Computed values

## HfMoZrSnSe8 (P-1)
PET-OMat-S (machine-learned potential) results
remark: doubtful: it includes the strain energy of another functional's geometry
energy of formation: -0.79 eV per atom

## Mn$_{2}$SiW(110) (Fm-3m), 6.1-Å-thick slab
WC results
density of states within about 0.2 eV of the Fermi level: 0.999 states/eV per atom
spin polarisation near the Fermi level: -23.24 %
largest spin moment on one atom: 1.470 μB

## HfP$_{2}$Sc(110) (I4$_{1}$/amd), 7.4-Å-thick slab
r2SCAN results
work function: 3.96 eV

## Zr5Mo (P4/mmm), (110) surface, 9.3 Å film
r2SCAN+SOC results
density of states within about 0.2 eV of the Fermi level: 1.158 states/eV per atom